First-principles data

Ba4Pd2Ag5 (P2/m) by DFT (r2SCAN) => average volume per atom 29.6 Å³ per atom
Ba3AgAs4 (Immm) by r2SCAN+rVV10 => imaginary part of the interband dielectric function at 0.5 eV 5.8, imaginary part of the interband dielectric function at 0.75 eV 4.6, imaginary part of the interband dielectric function at 1 eV 4.6, imaginary part of the interband dielectric function at 1.25 eV 6.4, imaginary part of the interband dielectric function at 1.5 eV 6.9, imaginary part of the interband dielectric function at 2 eV 9.2
RbBaPS4 (Pnma) by r2SCAN+rVV10 shifted to the HSE06 gap => direct absorption onset at α = 1 μm⁻¹ 3.93 eV, calculated energy difference ΔE (absorption onset minus band gap) 0.67 eV, direct absorption onset at α = 10 μm⁻¹ 4.77 eV, direct contribution to the absorption coefficient at 589 nm 0.00 per μm, ideal PCE at 0.5 μm absorber thickness (direct transitions only) 0.3 %
VF4 (C2/c) by r2SCAN+U+rVV10 => ⟨μ_spin(V)⟩ including induced moments 1 Bohr magnetons
Ba2SrAg2 (P4/mbm) by DFT (r2SCAN) => imaginary part of the interband dielectric function at 3 eV 5.3, imaginary part of the interband dielectric function at 5 eV 2.6
Ni2RhPt3 (P4/mmm) by DFT (r2SCAN) => abs. cross section per particle volume (small sphere in water, 400–700 nm) 12 μm²/μm³, abs. cross section per particle volume (small sphere in water, 700–1350 nm) 2.7 μm²/μm³
CaCuN (P4/mmm) by DFT (r2SCAN) => mean Ca Bader volume 12.9 Å³, mean Cu Bader volume 18.4 Å³, mean N Bader volume 14.5 Å³
VCo5Ni6 (Immm) by DFT (r2SCAN) => mean V Bader volume 9.1 Å³, mean Co Bader volume 10.7 Å³, mean Ni Bader volume 11.2 Å³
Y5Rh2Sn (I4/mcm) by DFT (r2SCAN) => reflectivity at 450 nm 49 %, reflectivity at 550 nm 49 %, reflectivity at 633 nm 53 %, reflectivity at 650 nm 54 %
dicobalt germanide (Pnma) by hybrid DFT (HSE06) => calculated VBM–CBM gap 0.00 eV [lab value: Co2Ge (hexagonal, P63/mmc): band gap = 0 eV (metallic, no gap)]
YbAg2 (Imma) by DFT (r2SCAN) => imaginary part of the interband dielectric function at 3 eV 3.9, imaginary part of the interband dielectric function at 5 eV 4.2
LaGdH2I4 (P-6m2) by r2SCAN+rVV10 => average volume per atom 28.5 Å³ per atom
LaRuGa4 (Pmma) by DFT (r2SCAN) => λ at the reflectance dip 670 nm, reflectance R(λ_dip) 52 %
ordered Rb0.75Na0.25Pb (Cmcm) by r2SCAN + SOC => valence-band spin splitting Δ_v 0.00 meV, α (VB spin splitting) 0.00 eV Å, conduction-band spin splitting 0.00 meV, k-linear conduction-band spin-splitting coefficient 0.00 eV Å
La2Pt3AgGa4 (P-4m2) by DFT (r2SCAN) => hyperbolic bandwidth 0.00 eV, ⟨ε_2^inter⟩ (800–2500 nm) 44
TlNiP3O9 (R3) by r2SCAN+U => paramagnetic Curie temperature θ_p -0.38 K